Simulation summary

Formula  Theory  Migration barrier for interstitial H along the easiest path, by HSE06 [eV]
pyrochlore calcium pyrotantalate  HSE06 (on a learned potential's structures, which DFT didn't relax again where its forces were small, with any size correction from that potential's own relaxations, and in HSE06's lattice)  1.728
franklinite (zinc ferrite)  HSE06 (on a learned potential's structures, which DFT didn't relax again where its forces were small, with any size correction from that potential's own relaxations, and in HSE06's lattice)  0.409